* sigma-9 (114)[1-10] symmetric tilt grain boundary in bcc Mo containing Au, one solute atom per 0.84 nm²: r2SCAN (remark: only its sign was checked against measurements) Rice-Wang change in work of separation per solute atom, solute at its most stable site on either fracture surface (negative if embrittling) -1.24 eV, change in ideal work of separation per area, solute in its most stable free-surface site on either side -0.24 J m⁻²
* Sc at the Σ9 (221)[1-10] symmetric tilt grain boundary in fcc Cu, one solute atom per 0.77 nm²: r2SCAN (remark: only its sign was checked against measurements) Rice-Wang strengthening energy per solute atom (positive = strengthening, negative = embrittling), solute left at its as-cleaved site 0.15 eV, ΔW_sep (solute at its as-cleaved surface site) 0.03 J m⁻²
* Si solute at the Σ7(21-30)[0001] STGB in hcp Ru, one solute atom per 0.61 nm²: r2SCAN (remark: only its sign was checked against measurements; the host has moments that may be an artifact) Rice-Wang change in work of separation per solute atom, solute at its most stable site on either fracture surface (negative if embrittling) -0.55 eV, change in ideal work of separation per area, solute in its most stable free-surface site on either side -0.14 J m⁻²